Computed values

RPBE ΔSCF on r2SCAN+rVV10 geometries gives a surface Mo atom (bonded to 10 Mo, and to 2 C of the adsorbate; 0.1 Å above the adsorbate-free surface's top heavy atom; one of 2 alike) beside intact adsorbed HfCp2Me2 on adsorbate-free Mo (110) facet (surface coverage 0.89 nm⁻²) (remark: its lab check passed, but had no case like this; partly dissociated, with a bond stretched by over 18%; at best metastable, as a reacted form is lower) a BE(Mo 3d5/2) relative to the Fermi edge with single-line experimental calibration of 227.85 eV and an EB(Mo 3d5/2) − EB(substrate Mo 3d5/2) of -0.05 eV.
ωB97M-V//ωB97X-D3(BJ) gives the gas-phase ion-pair formation e⁻ + InH2(SiMe3) → InH(SiMe3)⁺ + H⁻ + e⁻ (remark: not checked against measurements) a thermodynamic threshold energy at 0 K of 7.89 eV.
LDA on r2SCAN+rVV10 geometries gives a T-phase (P42/nmc) ZrO2 (001) film with 6 layers of metal ions and vacuum on both sides (each surface loses 2 O per 26 Å² cell and gains 2 F per O lost, hkl referred to a 3.6 × 3.6 × 5.2 Å cell) (remark: not checked against measurements) an E_rel of the parent crystal (reference: bulk monoclinic P21/c) of 54.7 meV per cation.
LC-ωPBE predicts that a Si3≡Si• dangling bond near the HfO2/Si(001) interface (0.6 Å into the Si from interface 1, the upper (001) face of Si against HfO2, total charge 0, reaction: among the atoms of Si• + HF, a step that breaks Si-Si, Hf-F and O-H and forms Si-F, Si-H and O-Hf) (remark: one path at one site in one model; an end point may not be fully relaxed; the path dips below its end; not checked against measurements) has a ΔE_rxn of -0.12 eV.